Computed values

Compound  Space group  System  Method  Theoretical energy gap [eV]
ordered Si0.5Ge0.5SeS  #4  superlattice, 2/2 stacking  DD-r²SCANH  3.5
Ba2H2O2BrCl  #156  superlattice, 2/2 stacking  DFT-HSE06  5.9
SrLiP  P-6m2  -  DFT-HSE06  1.4
TiGe  #62  -  DFT (LDA)  0.0
TiS  #187  -  HSE12s  0.0
U2SOTe2  #115  superlattice, 1/1 stacking  r²SCAN-L  0.0
NaAgCdS2  P3m1  -  DFT-HSE06  0.9
Ce2IrPtSi2  Imm2  1 + 1 superlattice  DFT-HSE06  0.0
Ti4Ga2GeC  #187  superlattice, 2/2 stacking  DFT (LDA)  0.0
BeAl2Te4  #82  -  DFT (LDA)  1.6
MgZnC  P3m1  3 + 3 superlattice  DFT-HSE06  1.2
Hf2Ti2Te3Se3  P-1  2 + 2 superlattice  DFT-PBEsol  0.0